Computed values

Formula & Space group & Case & Method & Remark & Axial ⁹¹Zr hyperfine coupling b (A∥ = a + 2b) [MHz] \\
\hline
monoclinic ZrO2 & P21/c & W on Zr's site, charge -1, spin 3/2, about C1 symmetry, nucleus: Zr with 7 O at 2.05 to 2.27 Å, 3.18 Å from the atom with the most spin & r²SCAN on HSE06 geometries & hardly checked against measurements for such a metal; the isotropic part lacks core polarization; in a test radical the isotropic part was over 25% off the all-electron value & -0.24 \\